non-crystalline InGaZnO4 formed by cooling at 3 kelvin per picosecond, In atom (with a share of the trapped electrons; neighbours O at 2.07, 2.12 and 2.13 Å; nearest metal In at 2.86 Å; 1.89 Å from the defect) at an O vacancy (charge 0; the missing O was bonded to 2 In and 2 Zn; nearest metals In at 1.9 Å, In at 1.9 Å, Zn at 2.2 Å, Zn at 2.3 Å and Ga at 3.4 Å) by r2SCAN (remark: not checked against measurements; a learned potential made the glass; with the core hole its sign may differ) => initial-state ΔBE(In 1s) vs. the In mean in the defect-free film 0.50 eV, initial-state chemical shift of the In 1s XPS binding energy from the same atom's defect-free value 0.53 eV
step in which adsorbed Al(CH3)2Cl2 and adsorbed TiCl3 react to give adsorbed Ti(CH3)Cl3 and adsorbed Al(CH3)Cl2 on Al-terminated Al3Ti(110) by RPBE//rev-vdW-DF2 (remark: this method puts whole depositions too far uphill) => reaction energy E_rxn, non-interacting separate adsorbates -0.29 eV
H interstitial in amorphous In-W-O (In:W = 14:1), averaged over samples by HSE06 + transition-state theory with r²SCAN prefactors (remark: a learned potential made the glass; the activation energy is too high, to judge by measurements on In-Ga-Zn oxides) => Ea of defect diffusion in charge state +1, 100–400 °C 1.23 eV
zinc-blende GaAs in F-43m, nearest-neighbor O_As–Si_Ga pair, q = +1, S = 1/2, approximately C1 symmetry by PBEsol on HSE06 geometries (remark: this charge is never the stable one) => total spin-up minus spin-down population of the As atoms 0.32 electrons, total spin-up minus spin-down population of the Ga atoms 0.60 electrons, total spin-up minus spin-down population of the O atoms 0.07 electrons, total spin-up minus spin-down population of the Si atoms 0.01 electrons
OH⁻ attack on an AlCl2(H2O)-AsH2 cluster representing AlAs with Al–As bond rupture in aqueous medium, with 3 extra water molecules treated explicitly, 1 mol L⁻¹ etchant, via hydrolysis by ωB97M-V/SMD//B3LYP-D4 (remark: this method missed its lab check; in ωB97M-V/SMD it lies below a neighboring minimum, so is no barrier from that side; includes the metal's uptake of water; the metal may hold too few waters) => Gibbs free energy of the second transition state (H transfer) relative to the separated reactants at 25 °C -66.8 kJ mol⁻¹
F-covered anatase TiO2(101) surface with 5.2 nm⁻² terminal and 5.2 nm⁻² bridging F, O atom (bonded to H and C, and to Ti of the surface; donating an H bond to F) of intact adsorbed MeOH, adsorption density 0.86 nm⁻² by r²SCAN on r²SCAN+rVV10 geometries => Q_Bader of O (ground state) -1.18 e, final-state Bader charge of O, including the core-hole charge -0.75 e, number of electrons gained by the adsorbate on core-hole formation from Bader analysis, which overestimates the charge transfer 0.21
bare Ta(110), ordered monolayer of the alcohol C12H26O (R-OH → RO* + ½ H2, R = dodecyl), 3.72 molecules per nm², 2 per cell by r²SCAN+rVV10 on rev-vdW-DF2 geometries (remark: not checked against measurements) => grafting energy per molecule from the vapour onto the ungrafted surface (favourable when negative) -3.39 eV, surface work function prior to functionalisation 5.02 eV
reconstructed F-terminated a-HfO2 surface, recoil ejection of O from the surface, outward normal impulse on the oxygen atom, bound to the surface via 2 hafnium neighbors and recessed 2.49 Å from the highest atom, recoil energy 13.32 eV, one trajectory in a 1.19 nm² cell at 0 K by r²SCAN molecular dynamics (remark: a learned potential made the glass) => displacement of O along the outward surface normal after 4.33 fs 0.54 Å, displacement of O along the outward surface normal after 9.06 fs 1.07 Å, displacement of O along the outward surface normal after 13.57 fs 1.51 Å, displacement of O along the outward surface normal after 20.06 fs 2.04 Å, displacement of O along the outward surface normal after 27.84 fs 2.57 Å, displacement of O along the outward surface normal after 35.35 fs 3.01 Å
Al2O3 (amorphous, 7.2 surface F per nm²), surface O atom (bonded to 3 Al; 3.7 Å below the adsorbate-free surface's top heavy atom) beside intact adsorbed AlMe2(OiPr), adsorption density 0.90 nm⁻² by PBEsol ΔSCF on r²SCAN+rVV10 geometries (remark: its lab check passed, but had no case like this; one small patch, and a learned potential made the glass; the surface is metastable, as it has a lower form; a bond of the surface opens) => O 1s core ionization energy (relative to the vacuum level of the surface with no adsorbate, calibrated using one experimental peak) 537.51 eV, binding energy offset of the oxygen 1s photoemission peak from the substrate's own peak -0.23 eV
rhombohedral BaTiO3 in R3m, Br_O, growth conditions chosen to minimise the dopant's formation energy, chemical potentials of -2.97 eV (Br) and -4.86 eV (O) referenced to the elements by r²SCAN with HSE06 band edges (remark: not checked against measurements) => energy of formation for net charge +1 with the electron chemical potential at the VBM 0.17 eV, defect formation energy at mid-gap 2.15 eV
bare Al(111), surface Al atom (bonded to 10 Al, and to Zn of the adsorbate; 2.3 Å below the adsorbate-free surface's top heavy atom) beside the adsorbed product of the step ZnEt* → Zn* + Et* (earlier: ZnEt2 dissociates at its bond to Et), coverage 0.91 per nm² by r²SCAN ΔSCF on r²SCAN+rVV10 geometries (remark: its lab check passed, but had no case like this; the product may have lower forms) => Al 2p3/2 binding energy (referenced to the Fermi level, calibrated to one measured line) 72.61 eV, binding energy offset of the aluminum 2p3/2 photoemission peak from the substrate's own peak -0.04 eV, Al 2p3/2 initial-state shift vs. the substrate line -0.06 eV, final-state (screening) contribution to the Al 2p3/2 binding energy shift from the substrate line 0.02 eV
F on O's site in amorphous In-Ga-Zn oxide (In:Ga:Zn = 2:1:2), at an O site originally bonded to Zn at 2.00 Å, Zn at 2.10 Å, In at 2.15 Å, In at 2.18 Å, Fermi level at the conduction band minimum, against ½F2 and ½O2 by r2SCAN (remark: a learned potential made the glass; not checked against measurements; one site in one model; in a larger cell the conduction band may take its electrons; includes a lasting rearrangement of the glass) => formation energy of the defect in the -1 charge state 1.97 eV
Ta2AlC in P63/mmc, La on Ta's site by r2SCAN (remark: not checked against measurements) => solution energy of La relative to bulk La and bulk Ta 3.30 eV
individual V atom on the (111) surface of Ir by transition-state theory on PBEsol with r²SCAN+rVV10's prefactor (remark: the same calculation in r2SCAN+rVV10 missed its lab check on barriers) => hopping rate per path in the easiest direction at 25 °C 9300 s⁻¹, hopping rate per path in the easiest direction at 100 °C 550000 s⁻¹, hopping rate per path in the easiest direction at 250 °C 5.9e+07 s⁻¹, hopping rate per path in the easiest direction at 400 °C 7.8e+08 s⁻¹
Hf–N bond cleavage in HfF3-NHHf(OH)3 (a cluster model of an oxidized hafnium nitride surface) by OH⁻ in aqueous solution, with 3 extra water molecules treated explicitly, 1 mol L⁻¹ etchant, via hydrolysis by ωB97M-V/SMD//B3LYP-D4 (remark: this method missed its lab check; includes the metal's uptake of water; the metal may hold too few waters; forms with a further bridge, which can be much lower, were left out) => Eel(reactant complex) − Eel(separated reactants) -345.6 kJ mol⁻¹, ΔE_elec(TS, Hf–N cleavage) vs. separated reactants -268.3 kJ mol⁻¹, electronic energy ΔE of the product complex referenced to the free reactants -363.0 kJ mol⁻¹
orthorhombic Hf0.5Zr0.5O2 between W(001) electrodes with 6.0 more O per nm², O atom (bonded to 1 Hf at 2.05 Å and 2 W at 2.07 to 2.14 Å; 0.1 Å from the defect's centre; 1.4 Å outside the electrode's outer plane that the polarization points away from) at an O vacancy (1.4 Å outside the electrode's outer plane that the polarization points away from) in a stack by LAK ΔSCF on r²SCAN geometries (remark: atoms' shifts narrowly missed their lab check; one small model of the interface; the stack has a lower, rebuilt form; atoms move off their sites; the defect has rebonded away from its first site) => change in the same atom's O 1s binding energy on introducing the defect 0.56 eV